- germanium (Fd-3m), (100) cleavage, cleaved between atomic layers spaced 1.42 Å apart: DFT-r2SCAN rigid decohesion energy at an opening of 1.4 Å 2.505 J m-2, rigid decohesion energy at an opening of 1.9 Å 2.971 J m-2, rigid decohesion energy at an opening of 2.6 Å 3.269 J m-2, rigid decohesion energy at an opening of 3.6 Å 3.399 J m-2, ideal work of separation (rigid, fully separated) 3.435 J m-2
- zinc telluride (F-43m), (110) cleavage, interlayer spacing 2.16 Å at the cut, mixed Zn/Te termination on both faces: DFT-r2SCAN rigid decohesion energy at an opening of 0.15 Å 0.039 J m-2, rigid decohesion energy at an opening of 0.3 Å 0.130 J m-2, rigid decohesion energy at an opening of 0.45 Å 0.250 J m-2, rigid decohesion energy at an opening of 0.6 Å 0.380 J m-2, rigid decohesion energy at an opening of 0.8 Å 0.550 J m-2, rigid decohesion energy at an opening of 1.05 Å 0.737 J m-2
- cobalt disilicide (Fm-3m), (111) cleavage through a layer of substitutional Sb on Si sites, fluorite prototype, 2.05 Sb/nm² or 1 per 4 primitive cells in the plane, uncharged cell, cleavage between planes with d = 1.53 Å, Si outermost on both fracture surfaces: DFT-r2SCAN rigid decohesion energy at an opening of 0.25 Å 0.361 J m-2, rigid decohesion energy at an opening of 0.45 Å 0.867 J m-2, rigid decohesion energy at an opening of 0.65 Å 1.370 J m-2, rigid decohesion energy at an opening of 0.9 Å 1.902 J m-2, rigid decohesion energy at an opening of 1.4 Å 2.528 J m-2, rigid decohesion energy at an opening of 2.2 Å 2.777 J m-2
- bismuth (R-3m), (11-20) cleavage, A7 structure, cleaved between atomic layers separated by 2.27 Å: DFT-r2SCAN rigid decohesion energy at an opening of 0.15 Å 0.027 J m-2, rigid decohesion energy at an opening of 0.3 Å 0.097 J m-2, rigid decohesion energy at an opening of 0.45 Å 0.194 J m-2, rigid decohesion energy at an opening of 0.6 Å 0.306 J m-2, rigid decohesion energy at an opening of 0.72 Å 0.400 J m-2, rigid decohesion energy at an opening of 0.8 Å 0.464 J m-2
- cadmium telluride (F-43m), (100) cleavage, fracture surfaces ending in Te and Cd layers respectively, originally 1.64 Å apart: DFT-r2SCAN rigid decohesion energy at an opening of 0.15 Å 0.028 J m-2, rigid decohesion energy at an opening of 0.3 Å 0.105 J m-2, rigid decohesion energy at an opening of 0.45 Å 0.223 J m-2, rigid decohesion energy at an opening of 0.6 Å 0.370 J m-2, rigid decohesion energy at an opening of 0.8 Å 0.598 J m-2, rigid decohesion energy at an opening of 1 Å 0.844 J m-2
- silicon (Fd-3m), (111) cleavage through a layer of substitutional P on Si sites, 7.8 P atoms/nm² (1 per primitive in-plane cell), charge-neutral supercell, cleaved between atomic layers 2.36 Å apart: DFT-r2SCAN rigid decohesion energy at an opening of 2.2 Å 1.396 J m-2, ideal work of separation (rigid, fully separated) 1.447 J m-2
- titania (I41/amd), (110) cleavage, anatase structure, cut between atomic planes 1.34 Å apart, with Ti and O outermost on both sides: DFT-r2SCAN rigid decohesion energy at an opening of 0.15 Å 0.154 J m-2, rigid decohesion energy at an opening of 0.3 Å 0.524 J m-2, rigid decohesion energy at an opening of 0.45 Å 0.997 J m-2, rigid decohesion energy at an opening of 0.53 Å 1.265 J m-2, rigid decohesion energy at an opening of 0.6 Å 1.500 J m-2, rigid decohesion energy at an opening of 0.8 Å 2.140 J m-2
- boron nitride (P63mc), (10-10) cleavage, wurtzite, cleaved across the 1.47 Å interlayer spacing, mixed B/N termination on both faces: DFT-r2SCAN rigid decohesion energy at an opening of 1.05 Å 6.529 J m-2, rigid decohesion energy at an opening of 1.4 Å 7.475 J m-2, rigid decohesion energy at an opening of 1.9 Å 8.021 J m-2, rigid decohesion energy at an opening of 2.6 Å 8.282 J m-2, rigid decohesion energy at an opening of 3.6 Å 8.384 J m-2, ideal work of separation (rigid, fully separated) 8.400 J m-2